Formula & Case & Theory & Isotropic ¹⁴N hyperfine coupling a [MHz] & Axial ¹⁴N hyperfine coupling b (A∥ = a + 2b) [MHz] & Quadrupole coupling eQVzz/h of ¹⁴N [MHz] & Net spin on the atom (in its Voronoi cell) [electrons] \\
\hline
aluminum nitride & O atom occupying a N lattice site paired with a Zr atom occupying an Al lattice site (O$_{\mathrm{N}}$–Zr$_{\mathrm{Al}}$), charge -1, spin 1/2, about Cs symmetry, nucleus: N with 3 Al at 1.85 to 1.88 Å and 1 Zr at 2.12 Å, 2.12 Å from the atom with the most spin, mean of 2 alike & PBEsol on HSE06 geometries & -0.56 & 1.42 & -0.75 & 0.042 \\